Computed values

Within DFT-PBEsol, AlYPAs (Pmm2) is found to have a calculated smallest direct gap of 0.700 eV.